Computed values

r²SCAN+rVV10 on rev-vdW-DF2 geometries run on bare Ta(110), ordered monolayer of the phosphonic acid C12H11O3P (R-PO(OH)2 → RPO3H* + ½ H2, R = biphenyl-4-yl), 4.35 molecules per nm², 2 per cell (remark: this kind of calculation missed its lab check; such changes were mostly too negative) finished: coating-induced work function change = -2.74 eV